Computed values

PBEsol predicts that TiV₂Mo (space group F-43m) has a density of states N(E) averaged over approximately EF ± 0.2 eV of 1.764 states/eV per atom, a ⟨vF⟩ of 3.618 10⁵ m/s, a Drude plasma energy ħω_p averaged over directions of 7.460 eV and a product of resistivity and electron mean free path, averaged over directions of 3.880 10⁻¹⁶ Ω m².
SevenNet-l3i5 (machine-learned potential) predicts that Sn₂Pb₃GeTe₆ (space group P1) has an enthalpy of formation of -0.31 eV atom⁻¹.
SevenNet-l3i5 (machine-learned potential) predicts that Ca₃SeC₃ (space group P-6m2) (under uniaxial strain of -2.25% in the [0001] direction) has a strain energy per atom of 3.197 meV/atom and an applied uniaxial stress (σ > 0 for tension) of -2.358 GPa.
AM05 predicts that Ga₄AlP₄As (space group I-4m2) has an enthalpy of formation of -0.41 eV atom⁻¹.